amorphous SiO2 with 4.1 OH per nm², full inhibitor layer of butanoic acid (bound by nPrCOOH + OH* → C4H7O2* + H2O), 1.45 nm² cell, 3.4 molecules per nm²
functional: r²SCAN+rVV10
remark: this method missed its lab check on layers' densities and losses; one patch of a glass that a learned potential made; the slab has a lower form
average ΔE of reaction per molecule: -0.02 eV
reaction energy for returning the most weakly bound molecule to the layer: 0.01 eV

clean Mo(110), full inhibitor layer of acetic acid (bound by AcOH → C2H3O* + O* + ½ H2), 1.54 nm² cell, 3.9 molecules per nm²
functional: RPBE//r²SCAN+rVV10
remark: r2SCAN+rVV10 missed its lab check on layers' densities and losses; the first product reacted further
average ΔE of reaction per molecule: -1.87 eV
reaction energy for returning the most weakly bound molecule to the layer: -1.18 eV

amorphous HfO2 film surface with an areal OH density of 6.7/nm², full inhibitor layer of HCOOH (bound by HCOOH + OH* → CHO2* + H2O), 1.19 nm² cell, 6.7 molecules per nm²
functional: optB88-vdW//r²SCAN+rVV10
remark: r2SCAN+rVV10 missed its lab check on layers' densities and losses; one patch of a glass that a learned potential made
average ΔE of reaction per molecule: -0.35 eV
reaction energy for returning the most weakly bound molecule to the layer: 0.17 eV

amorphous Al2O3 film surface with an areal OH density of 7.2/nm², full inhibitor layer of pinacolborane (bound by HBpin + H* → BC6H12O2* + H2), 1.11 nm² cell, 2.7 molecules per nm²
functional: optB88-vdW//r²SCAN+rVV10
remark: r2SCAN+rVV10 missed its lab check on layers' densities and losses; one patch of a glass that a learned potential made; the slab has a lower form
average ΔE of reaction per molecule: -1.82 eV
reaction energy for returning the most weakly bound molecule to the layer: -1.67 eV